First-principles data

Task: estimate the binary-encounter-Bethe (BEB) theory on Hartree-Fock orbitals with an ωB97M-V threshold result for gaseous YHEt2 (name: diethylhydridoyttrium) (remark: not checked against measurements; Hartree-Fock's electronic state may differ from DFT's).
Answer: electron-impact ionization rate coefficient (Maxwellian electrons, kT = 2 eV) 1.1e-15 m³/s, electron-impact ionization rate coefficient (Maxwellian electrons, kT = 3 eV) 6.3e-15 m³/s, electron-impact ionization rate coefficient (Maxwellian electrons, kT = 5 eV) 3.2e-14 m³/s and electron-impact ionization rate coefficient (Maxwellian electrons, kT = 10 eV) 1.4e-13 m³/s